A defect pair of substitutional carbon and substitutional nitrogen (CSi–NSi) in diamond cubic Si (space group Fd$\bar{3}$m, #227) (charge 0, spin 1/2, about C3v symmetry, nucleus: Si with 4 Si at 2.35 to 2.40 Å, 3.74 Å from the atom with the most spin, mean of 6 alike) was studied in DFT-HSE06 (remark: sensitive to the k-mesh), where its net spin on the atom (in its Voronoi cell) equals 0.012 electrons, its net s spin on the atom (in its PAW sphere) equals 0.001 electrons and its net p spin on the atom (in its PAW sphere) equals 0.005 electrons.